Computed values

InGaZnO4 in a low-density amorphous state at 5.53 g/cm³, In atom (neighbours O at 2.14, 2.14, 2.17, 2.25, 2.28 and 2.47 Å; nearest metal Zn at 3.02 Å; 5.07 Å from the defect) at an O vacancy (charge +1; the missing O was bonded to 1 In and 2 Ga; nearest metals Ga at 1.7 Å, In at 2.2 Å, Ga at 2.5 Å, Zn at 3.0 Å and Ga at 3.5 Å)
functional: LAK on r2SCAN geometries
remark: a learned potential made the glass; it may ionize in a larger cell; this form is never the stable one in HSE06
site-projected s spin magnetisation (PAW sphere): 0.002 electrons
atomic p spin population (PAW sphere): 0.001 electrons
nd↑ − nd↓ in the atom's PAW sphere: 0.000 electrons